With HISS, we obtain for the (001) facet of Nb2Sn3 (space group No. 64) (thickness t = 14.2 Å) (remark: doubtful: it includes the strain energy of another functional's geometry) a surface formation energy of 1.55 J m⁻².
Calculations on a neutral Br vacancy defect (Vac_Br) in Ca2H3Br (space group No. 164) (54-atom supercell) with TASK yield a calculated largest energy gap near the Fermi level of 2.386 eV and a calculated E_gap (HOMO-LUMO) of 2.386 eV.
With MS-PBEl, we obtain for a (10-10) film of Fe3Sn (about 9 Å thick, with Pb for the outermost Sn) a DOS near EF (about ±0.2 eV) of 0.608 states/eV per atom, a near-EF spin polarization of -30.55 % and a maximum spin magnetic moment on a single atom of 2.631 μ_B.
Calculations on the (110) surface of MgZrIrIn (space group F-43m) (4.6 Å film) with DFT (LDA) yield an E_vac − EF of 3.62 eV.
Calculations on CrAlB (space group No. 10) with PBEsol+DMFT yield a max. long-lived d moment (PM state) of 0.241 μ_B, a largest unscreened (instantaneous) d-shell local moment of 1.871 μ_B and a quasiparticle mass enhancement of 1.235.
Calculations on Sb substituting for Co (Sb_Co) in Co2AlSi2 (space group No. 164) (1 out of 12) with r2SCAN-L yield a DOS near EF (about ±0.4 eV) of 0.282 states/eV per atom.
Calculations on ordered HgSe0.5Te0.5 (space group No. 122) with DFT-HSE06 yield a calculated E_gap (HOMO-LUMO) of 0.000 eV.
With DFT-HSE06, we obtain for the (100) facet of BaZn2AlGe (space group No. 107) (thickness t = 6.7 Å) an E_vac − EF of 3.43 eV.
With TASK, we obtain for the (110) facet of CaYIr (space group No. 216) (thickness t = 16.6 Å) (remark: doubtful) an E_vac − EF of 2.36 eV.
With vdW-DF2, we obtain for RuPd8 (space group I4/mmm) a net spin moment of 0.55 μB per atom.
With DFT-r2SCAN, we obtain for Sr3Fe2SnO9 (space group No. 147) (remark: doubtful) a near-EF spin polarization of 81.08 %.
With DFT-PBEsol, we obtain for Ag3VSe4 (space group P-43m) an E_f of -0.28 eV per atom.